Simulation summary

Compound  Space group  System  Functional  Remark  Result
orthorhombic NbPtSi(210) slab  Pnma  outermost layer Si, subsurface Nb  DFT-r2SCAN  -  surface energy σ 1.90 J m-2
Nd2Ti2O5S2  I4/mmm  Al on Ti's site  r2SCAN with HSE06 band edges  4f levels left out  (0/−) CTL above the VBM 0.00 eV; (0/−) CTL below the CBM 2.03 eV